Computed values

With PET-MAD-S 1.6+D3(BJ) (machine-learned potential), we obtain for Ca1 H2 in #225 (under 16 GPa pressure) a relative enthalpy ΔH vs. the P42/mnm polymorph of -300.8 meV per atom.